Computed values

At the r2SCAN+rVV10 level, polar orthorhombic (Pca21) Hf0.5Zr0.5O2 with Gd on 6.25% of the cation sites and compensating vacancies on 1.56% of the O sites (clamped to the polar phase's (111) plane at +2% biaxial strain, in its own lowest orientation, one quasi-random Hf15Zr15Gd2O63 cell) shows a Bader charge of Gd (average) of 2.21 e, a Bader charge of Hf (average) of 2.73 e, a Bader charge of Zr (average) of 2.69 e and a Bader charge of O (average) of -1.36 e.
At the r2SCAN+rVV10 level, polar orthorhombic ZrO<sub>2</sub> (space group 29) with cation-site Gd at 6.25% and compensating O vacancies on 1.56% of the O sublattice ((001) film, +2% biaxial strain, one Zr<sub>30</sub>Gd<sub>2</sub>O<sub>63</sub> SQS) shows a Bader charge of Gd (average) of 2.22 e, a Bader charge of Zr (average) of 2.69 e and a Bader charge of O (average) of -1.35 e.